| Formula | Symmetry | Method | Hyperbolic spectral bandwidth Δ(ħω) [eV] | Mean ε2 over 800–2500 nm (interband only, no Drude term) |
|---|---|---|---|---|
| Ta2Fe3Rh | P63/mmc | r2SCAN | 0.00 | 64 |
| Sr<sub>4</sub>GaAl<sub>3</sub> | Pmm2 | r2SCAN | 0.00 | 19 |
| bilayer lanthanum nickelate | Cmcm | r2SCAN+U | 0.31 | 4.0 |
| La2Cu4Zn5 | Fmmm | r2SCAN | 0.00 | 42 |